Compound	Symmetry	Case	experiment	Functional	Remark	Result
tetragonal palladium monosilicide (PdSi)	No. 129	(001) face, slab thickness = 5.0 Å	-	PBEsol	doubtful: it includes the strain energy of another functional's geometry	surface energy σ 1.25 J m⁻²
4H-carborundum	-	Sb-for-Si substitution (site 1 of 2), 1 in every 16 substituted	-	PBE	-	substitution energy 4.84 eV
H2Cd2O2BrCl	P3m1	S substituting for Br, 1 in 4	-	r2SCAN	doubtful	net μ_spin per cell 1 Bohr magnetons; maximum local spin moment 0.503 Bohr magnetons
MoSi2-type Hf2Cu	I4/mmm	(100) surface, 4.7 Å film	-	PET-OMat-S (machine-learned potential)	-	surface energy σ 1.93 J m⁻²
zinc blende gallium(III) antimonide	-	(110) face, slab thickness = 4.4 Å	ionisation energy = 4.76 eV (single crystal, (110) face, photoelectric threshold)	r2SCAN+D4	-	ionization potential (IP) 4.99 eV
monoclinic BiTaS4	No. 8	neutral Bi-site vacancy, 36-atom host supercell	-	r2SCAN+D3(BJ)-ATM	-	density of states N(E) averaged over approximately EF ± 0.4 eV 0.211 states/eV per atom
monoclinic NbW3Ti2C6	No. 12	-	-	PBEsol	-	length of lattice vector a 5.311 Å; unit-cell edge length b 9.197 Å; c-axis lattice parameter 5.322 Å; calculated density 11.01 g cm⁻³; mean nearest-neighbour distance 2.151 Å; conventional-cell β 109.5 degrees
trigonal K2Pb2Si2O7	No. 147	-	-	PBEsol	doubtful	harmonic mean of the directional hole effective masses 2.442 m_e
1T-hafnium(IV) selenide	No. 164	atomically thin sheet, 3-layer	-	LDA	-	cleaving energy 0.31 J m⁻²
rhombohedral SnSb2Te4	No. 166	atomically thin sheet, 1L	-	r2SCAN+rVV10	-	cleaving energy 0.31 J m⁻²
Hf6Al2CN	C2/m	-	-	PBEsol	-	V/N 16.6 Å³/atom
niobium disilicide (NbSi2)	-	slab model of the (0001) surface, approximately 9 Å thick	-	WC	-	density of states N(E) averaged over approximately EF ± 0.2 eV 0.763 states/eV per atom
EuLu3Hg2Cd2	P-4m2	-	-	SCAN	doubtful: it includes the strain energy of another functional's geometry	ΔE_mix vs. Fm-3m Eu2HgCd and Fm-3m Lu2HgCd 20.80 meV per atom
monoclinic CoCu2	No. 12	(110) face, slab thickness = 9.4 Å	-	PBEsol	-	density of states N(E) averaged over approximately EF ± 0.2 eV 0.964 states/eV per atom; near-EF spin polarization -65.59 %; maximum local spin moment 1.849 Bohr magnetons
monoclinic HfWO4	No. 7	-	-	LDA	doubtful: it includes the strain energy of another functional's geometry	formation energy -2.92 eV/atom
Cu2Sb-type manganese aluminum germanide	No. 129	(100) face, slab thickness = 9.6 Å	-	PBE	doubtful: it includes the strain energy of another functional's geometry	surface energy σ 1.33 J m⁻²
cubic Co3NiFe8	No. 221	-	-	PBEsol	-	length of lattice vector a 5.385 Å
hexagonal MnCoGe	-	-	-	SevenNet-0 (machine-learned potential)	-	V/N 12.4 Å³/atom
W4TeSe7	-	atomically thin sheet	-	HSE06@PBE	doubtful	ionization potential (IP) 4.96 eV
monoclinic Ni3In2Sb2	No. 8	-	-	LDA	doubtful: it includes the strain energy of another functional's geometry	formation energy -0.15 eV/atom
C49 HfSi2	Cmcm	neutral Si vacancy (next to 6 Hf and 2 Si), 30-atom cell	-	WC	-	density of states N(E) averaged over approximately EF ± 0.4 eV 0.239 states/eV per atom
hexagonal HfMoN2	No. 187	(11-20) face, slab thickness = 9.0 Å	-	PET-OMat-S (machine-learned potential)	-	surface energy σ 1.37 J m⁻²
orthorhombic Ni2CuSn	No. 40	(100) face, slab thickness = 4.2 Å	-	PBE	doubtful: it includes the strain energy of another functional's geometry	surface energy σ 1.32 J m⁻²
trigonal In2GaAlN4	No. 156	(11-20) face, slab thickness = 8.4 Å	-	PBE	-	surface energy σ 1.23 J m⁻²
N-melilite (Y2Si3N4O3)	-	(100) face, slab thickness = 7.6 Å	-	HSE06@PBE	-	ionization potential (IP) 5.16 eV
TiVO4	Cmmm	(100) surface, 6.5 Å film	-	AM05	-	electron work function 5.40 eV
Al2AsSb	P3m1	(11-20) surface, 8.4 Å film	-	MACE-MPA-0+D3(BJ) (machine-learned potential)	-	surface energy σ 0.68 J m⁻²
cubic NbNiSi	No. 216	-	-	r2SCAN	-	density of states N(E) averaged over approximately EF ± 0.2 eV 0.870 states/eV per atom; avg. Fermi velocity vF 3.312 10⁵ m/s
tetragonal strontium iron arsenide (SrFe2As2)	No. 139	(100) face, slab thickness = 6.0 Å	-	r2SCAN	doubtful: it includes the strain energy of another functional's geometry	surface energy σ 0.69 J m⁻²
HgSe	-	(110) film, about 9 Å thick, with Te for the outermost Se	-	r2SCAN	-	ionization potential (IP) 4.97 eV
hafnium(IV) oxide (HfO2)	-	neutral Hf-site vacancy in a sheet, 36-atom host supercell	-	LDA	-	electron work function 8.32 eV
rhombohedral In5PAs4	No. 160	(11-20) face, slab thickness = 8.6 Å	-	PBE	-	electron affinity χ 3.89 eV